Task: estimate the hybrid DFT (HSE06) result for a Ni_Y center in C-type Y₂O₃ (charge 0, spin 1/2, on the Y site with 6 O at a mean 2.28 Å, about Ci symmetry, nucleus: Ni with 4 O at 2.00 Å, part of the defect and with the most spin) (remark: transition-metal guests' couplings missed their lab check; much of the isotropic part may be the PAW potential's error; the orbital term is left out, and may be large).
Answer: principal ⁶¹Ni hyperfine value (smallest in size) 54.0 MHz, principal ⁶¹Ni hyperfine value (middle in size) 76.0 MHz, principal ⁶¹Ni hyperfine value (largest in size) -109 MHz and core-polarization part of the isotropic ⁶¹Ni hyperfine coupling 113 MHz